MACE-MPA-0 (machine-learned potential) run on BaNi2Si2 [#12] finished: ΔHf = -0.56 eV atom⁻¹
PET-OMAD-S (machine-learned potential) run on CaAuSb [#186] finished: ΔHf = -0.83 eV atom⁻¹
DFT (PBEsol) run on LaZn4Si3 [#123] finished: ΔHf = -0.27 eV atom⁻¹
HSE06 hybrid DFT run on SrPt3Si2 [P6/mmm] (remark: doubtful: it includes the strain energy of another functional's geometry) finished: ΔHf = -0.94 eV atom⁻¹
vdW-DF3-opt2 run on SrNb2Ir2 [#139] finished: ΔHf = -0.41 eV atom⁻¹
PET-OMAD-S (machine-learned potential) run on AgCuAl6 [#65] finished: ΔHf = -0.05 eV atom⁻¹
optB88-vdW run on CrWCu8 [P2/m] (remark: doubtful: it includes the strain energy of another functional's geometry) finished: ΔHf = 0.17 eV atom⁻¹
HSE06 hybrid DFT run on Ca2SiSe5 [#8] finished: ΔHf = -1.16 eV atom⁻¹
DFT (PBEsol) run on CuAuZnSnSe4 [I-4] finished: ΔHf = -0.28 eV atom⁻¹
BEEF-vdW run on Cs2Cu2Cl2IBr [#38] finished: ΔHf = -1.25 eV atom⁻¹
r2SCAN+rVV10 run on AlWN3 [Ama2] (remark: doubtful: it includes the strain energy of another functional's geometry) finished: ΔHf = -0.69 eV atom⁻¹
DFT-LDA run on CsLiCdTe2 [#119] (remark: doubtful: it includes the strain energy of another functional's geometry) finished: ΔHf = -0.88 eV atom⁻¹
r2SCAN+D3(BJ) run on SbN2SeS [C2/m] finished: ΔHf = -0.11 eV atom⁻¹
DFT (PBEsol) run on CaYAg2Ge2 [#164] finished: ΔHf = -0.57 eV atom⁻¹
r2SCAN meta-GGA run on Ge2P2Te5 [#164] (remark: doubtful: it includes the strain energy of another functional's geometry) finished: ΔHf = 0.12 eV atom⁻¹
r2SCAN meta-GGA run on TlSiO3 [#162] finished: ΔHf = -1.57 eV atom⁻¹
SevenNet-0 (machine-learned potential) run on defect chalcopyrite magnesium gallium selenide finished: ΔHf = -0.80 eV atom⁻¹
HSE06 hybrid DFT run on SrLaAsS [R3m] finished: ΔHf = -2.00 eV atom⁻¹
SevenNet-0 (machine-learned potential) run on TaRu7 [#187] finished: ΔHf = 0.00 eV atom⁻¹
DFT-LDA run on Ti2WC2Si [P-6m2] finished: ΔHf = -0.67 eV atom⁻¹
DFT (PBEsol) run on W2Nb2CN3 [#38] finished: ΔHf = -0.83 eV atom⁻¹
HSE06 hybrid DFT run on Hf2PdCu3 [#99] (remark: doubtful: it includes the strain energy of another functional's geometry) finished: ΔHf = -0.36 eV atom⁻¹
SevenNet-0 (machine-learned potential) run on CoIn2Cu [P4/mmm] (remark: not the ground state) finished: ΔHf = 0.11 eV atom⁻¹
DFT (PBEsol) run on YHfN [P-6m2] finished: ΔHf = -1.14 eV atom⁻¹